DFT results

| Compound | Space group | Case | Theory | Remark | Result | experiment |
|---|---|---|---|---|---|---|
| GaAlSb2 | P-4m2 | - | mBEEF | - | volume 29 Å³/atom | - |
| AgSn | P2/m | - | DFT-PBEsol | - | mean distance from the Ag site to its 12 nearest neighbours 3.098 Å | - |
| wurtzite cadmium monoxide | - | input structure: wurtzite (B4) | DFT-r2SCAN | - | lattice constant a 3.665 Å; lattice constant c 5.664 Å; density 6.473 g/cm³; mean distance to the nearest neighbour 2.200 Å; shortest distance from Cd to another atom 2.200 Å | CdO (rock-salt, Fm-3m): density = 8.15 g/cm³ |
| chalcopyrite CGSe | - | uniaxial [100] strain of -0.8% | DFT-r2SCAN | - | lowest optical phonon at the zone centre (negative if imaginary) 65.39 cm⁻¹ | - |
| magnesium hexafluorostannate | Fm-3m | at a pressure of 8 GPa | DFT (LDA) | - | calculated band gap 5.5 eV | - |
| ScRuZn2 | I4/mmm | - | HSEsol | - | density of states within about 0.2 eV of the Fermi level 0.276 states/eV per atom; mean Fermi velocity 7.657 10⁵ m/s | - |
| Ag2InGaSeTe3 | P1 | at 6 GPa | DFT-r2SCAN | doubtful: this method may have relaxed the cell to another structure than the given one; without LO-TO splitting | highest zone-center phonon frequency 262 cm-1 | - |
| Al5P2AsBi2 | C2 | - | DFT-r2SCAN | - | formation energy -0.4 eV/atom | - |
| IrPTe | Pca2_1 | - | DFT-PBEsol | - | lowest optical phonon at the zone centre (negative if imaginary) 111.2 cm⁻¹; mean electronic relative permittivity 18.33; mean lattice thermal conductivity at 300 K 33.78 W/(m K); mean lattice thermal conductivity at 300 K with a single isotope of each element 37.30 W/(m K); long-wavelength refractive index (mean over directions) 4.281 | - |
| Sn3MnO | Pm-3m | - | MACE-MPA-0 (machine-learned potential) | - | volume 21 Å³/atom | - |
| Ti2VBi | P4/mmm | - | DFT-r2SCAN | without LO-TO splitting | highest zone-center phonon frequency 265 cm-1 | - |
| AlB4P4Sb | I-4 | - | DFT-r2SCAN | - | formation energy -0.3 eV/atom | - |